Simulation summary

| formula | symmetry | functional | result |
|---|---|---|---|
| La3Rh9B2As | No. 164 | r2SCAN | heat of formation -0.71 eV atom⁻¹ |
| Cs2Ho2PuS6 | No. 12 | r2SCAN+rVV10 | nearest-neighbour bond length d(Pu–S) 2.70 angstrom; nearest-neighbour bond length d(Ho–S) 2.72 angstrom; nearest-neighbour bond length d(Cs–S) 3.49 angstrom |
| FeF3·9H2O | No. 146 | r2SCAN+U+rVV10 | total magnetic moment per atom 0.16 μ_B/atom |
| Ba2IrZn | No. 160 | r2SCAN+rVV10 | heat of formation -0.28 eV atom⁻¹ |